formula, space group, system, method, remark, work function [eV]
In2PdLa, -, "(001) film, roughly 11 Å in thickness, outermost In sites occupied by Sn", DFT-PBEsol, -, 4.18
PdCa2H4, No. 139, "(100) surface, film thickness 5.3 Å", DFT-HSE06, doubtful, 3.44
BaMnP, P4/nmm, "(100) surface, 9.4 Å film", DFT-HSE06, doubtful, 2.51
HfIrCuAl, F-43m, "(110) surface, 11.0 Å film", r²SCAN+SOC, -, 4.20